r2SCAN with half a core hole predicts that an O atom (neighbours Ga at 1.80 Å (which has 4 O), Zn at 1.94 Å (4 O), Zn at 1.95 Å (4 O)) in a-InGaZnO$_{4}$ obtained at a quenching rate of 3 K ps⁻¹ (no defects, quench #1, broadening = 1 eV, energy calibrated to expt. ZnO peak) (remark: not checked against measurements; a learned potential made the glass) has an absolute height of the 1st of 2 peaks in the oxygen K-edge absorption spectrum of 1.15 Mb and a σ$_{abs}$ at O K-edge peak 2 of 2 of 0.47 Mb.